First-principles data

| Compound | Symmetry | Theory | Remark | Enthalpy of mixing ΔH_mix from the C2/m end members TiHf2NbO8 and TiTa2NbO8 [meV per atom] |
|---|---|---|---|---|
| ordered Ti0.5Hf0.5Ta0.5Nb0.5O4 | P-1 | AM05 | doubtful: the cell and its end members may not have kept one structure | 3.706 |